Calculated properties

Formula, System, Method, Remark, "Ga 2p3/2 binding energy (referenced to the vacuum level of the adsorbate-free surface, calibrated to one measured line) [eV]"
GaN(10-10) (clean surface), "surface Ga atom (bonded to 3 N, and to Cl of the adsorbate; 0.2 Å below the adsorbate-free surface's top heavy atom; one of 2 alike) beside reacted SiHCl3 (split into Cl2HSi (on Ga and N) and Cl (on Ga)), areal coverage of 1.01 per square nanometer", HSE06 ΔSCF on r²SCAN+rVV10 geometries, "its lab check passed, but had no case like this; its calibration, in a metal, may not carry over; other products may be lower", 1122.00
pristine (010) facet of β-phase Ga2O3, "surface Ga atom (bonded to 3 O, and to Cl of the adsorbate; 0.2 Å below the adsorbate-free surface's top heavy atom; one of 2 alike) beside reacted BCl3 (split into BCl2 (on Ga and O) and Cl (on Ga)), areal coverage of 0.73 per square nanometer", r²SCAN ΔSCF on r²SCAN+rVV10 geometries, "its lab check passed, but had no case like this; the surface is metastable, as it has a lower form; its calibration, in a metal, may not carry over; other products may be lower", 1123.20